First-principles data

substrate-free HfO2 film with a thickness of 8 cation layers, cut parallel to the (011) plane of the polar Pca21 crystal, polar axis ∥ c, 1×2 cell (74 Å²), OH⁻ adsorption on the (+) face and H⁺ adsorption on the (−) face, 3 each per cell; r2SCAN on r2SCAN+rVV10 geometries (remark: not checked against measurements; includes the effect of the field from its faces' net charge; it may have no barrier to the lower form; rough, as the bare film leaves this phase; only metastable); reaction energy relative to the bare film per pair of charges added to the surfaces, with uptake of H2O (negative if favorable): -1.078 eV